dissociative electron attachment to gas-phase AsO<sub>2</sub>I yielding AsO<sub>2</sub>⁻ + I / B2GP-PLYP-D3(BJ)//ωB97X-D3(BJ) (remark: not checked against measurements) / thermochemical threshold E<sub>th</sub>(0 K): -1.95 eV
surface reaction MoO<sub>2</sub>(NH<sub>2</sub>)(ads) → MoO(NH<sub>2</sub>)(ads) + O(ads) on the Mo/N-terminated (001) plane of β-Mo<sub>2</sub>N / r2SCAN+rVV10//rev-vdW-DF2 (remark: this method puts whole depositions too far uphill) / ΔE of reaction with adsorbates at infinite separation: 0.33 eV
GaN(10-10) with one OH on each top Ga and one H on each top N, with adsorbed HfCl<sub>4</sub>, coverage 1.01 per nm², intact / r2SCAN+rVV10 / shortest bond from adsorbate Hf to surface O: 2.22 Å / shortest H-bond distance r(H···Cl), surface N-H donor: 2.51 Å / largest change in Hf-Cl bond length on adsorption: 0.210 Å
Os (space group P6<sub>3</sub>/mmc, No. 194), free-standing (0001) nanofilm (thickness 4.97 nm), 23 atomic layers, 300 K, current along [11-20], by projection on atomic spheres / DFT-r2SCAN / relative surface-state contribution to the ballistic conductance (states with over 75% weight within 5 Å of the surface): 5 %